| Crystal | Space group | System | Method | Direction-averaged hole mass from HSE06 [m₀] |
|---|---|---|---|---|
| SnN2 | Pa-3 | - | HSE06 with spin-orbit coupling where it matters, averaged at 300 K | 0.59 |
| orthorhombic La3BiO7 | Cmcm, No. 63 | - | HSE06 with spin-orbit coupling where it matters, averaged at 300 K, over all directions | 2.39 |
| cadmium tin phosphide chalcopyrite | - | - | HSE06 with spin-orbit coupling where it matters, averaged at 300 K, over all directions | 0.44 |
| monoclinic Hg3SbBr2Cl | Pm, No. 6 | carriers: both | HSE06 with spin-orbit coupling where it matters, averaged at 300 K | 0.24 |
| tetragonal Ag2BeGeS4 | I-4, No. 82 | carriers: holes | HSE06 with spin-orbit coupling where it matters, averaged at 300 K, over all directions | 1.185 |
| monoclinic AgZnInSe3 | Cm, No. 8 | - | HSE06 with spin-orbit coupling where it matters, averaged at 300 K, over all directions | 0.60 |
| orthorhombic MgCd2S3 | Cmc2_1, No. 36 | - | HSE06 with spin-orbit coupling where it matters, averaged at 300 K, over all directions | 1.52 |
| rhombohedral LuBi3O6 | R-3, No. 148 | carriers: holes | HSE06 with spin-orbit coupling where it matters, averaged at 300 K, over all directions | 3.33 |
| trigonal Tl2SnSb2S6 | P-3, No. 147 | - | HSE06 with spin-orbit coupling where it matters, averaged at 300 K | 1.51 |
| Li3VO4 | Pmn21 | carriers: both | HSE06 with spin-orbit coupling where it matters, averaged at 300 K, over all directions | 4.57 |
| trigonal ordered HgTe0.8S0.2 | P3m1, No. 156 | - | HSE06 with spin-orbit coupling where it matters, averaged at 300 K, over all directions | 0.32 |
| tetragonal CuBS2 | I-42d, No. 122 | - | HSE06 with spin-orbit coupling where it matters, averaged at 300 K, over all directions | 0.84 |
| monoclinic Ag2CdSnSeS3 | Cm, No. 8 | - | HSE06 with spin-orbit coupling where it matters, averaged at 300 K, over all directions | 0.65 |
| Mg3MoN4 | Pmn21 | - | HSE06 with spin-orbit coupling where it matters, averaged at 300 K, over all directions | 2.04 |
| cubic boron arsenide | F-43m, No. 216 | - | HSE06 with spin-orbit coupling where it matters, averaged at 300 K, over all directions | 0.33 |
| monoclinic Sr2AgTaO6 | P2_1/m, No. 11 | - | HSE06 with spin-orbit coupling where it matters, averaged at 300 K, over all directions | 1.25 |
| beta-boron oxide | - | - | HSE06 with spin-orbit coupling where it matters, averaged at 300 K, over all directions | 2.72 |
| Zn3BeTe4 | I-42m | - | HSE06 with spin-orbit coupling where it matters, averaged at 300 K, over all directions | 0.46 |
| cubic ordered Mg0.125Zn0.875Se | F-43m, No. 216 | - | HSE06 with spin-orbit coupling where it matters, averaged at 300 K, over all directions | 0.72 |
| monoclinic Cd3SbCl3 | Pm, No. 6 | carriers: both | HSE06 with spin-orbit coupling where it matters, averaged at 300 K | 0.36 |
| rhombohedral ScInTe3 | R3m, No. 160 | - | HSE06 with spin-orbit coupling where it matters, averaged at 300 K | 0.36 |
| tetragonal AgIn5Se4S4 | P-42m, No. 111 | - | HSE06 with spin-orbit coupling where it matters, averaged at 300 K, over all directions | 1.13 |
| GaAl3N4 | Pmn21 | - | HSE06 with spin-orbit coupling where it matters, averaged at 300 K, over all directions | 1.08 |
| CdSiAsP | Cc | carriers: holes | HSE06 with spin-orbit coupling where it matters, averaged at 300 K, over all directions | 0.329 |
| tetragonal Li2SnGeS4 | I-42m, No. 121 | carriers: holes | HSE06 with spin-orbit coupling where it matters, averaged at 300 K, over all directions | 0.71 |
| rhombohedral ordered Hg0.5Zn0.5O | R-3m, No. 166 | - | HSE06 with spin-orbit coupling where it matters, averaged at 300 K, over all directions | 1.23 |
| chalcopyrite silver aluminum sulfide | I-42d, No. 122 | - | HSE06 with spin-orbit coupling where it matters, averaged at 300 K, over all directions | 1.98 |
| SrCdSnSe4 | Ama2 | - | HSE06 with spin-orbit coupling where it matters, averaged at 300 K | 0.95 |
| triclinic GaSe2 | P-1, No. 2 | - | HSE06 with spin-orbit coupling where it matters, averaged at 300 K, over all directions | 2.06 |
| tetragonal Li2SnSiS4 | I-42m, No. 121 | carriers: holes | HSE06 with spin-orbit coupling where it matters, averaged at 300 K, over all directions | 0.63 |
| rhombohedral Bi2In2Se5 | R3m, No. 160 | carriers: holes | HSE06 with spin-orbit coupling where it matters, averaged at 300 K, over all directions | 0.26 |
| tetragonal silver indium sulfide | - | - | HSE06 with spin-orbit coupling where it matters, averaged at 300 K, over all directions | 0.80 |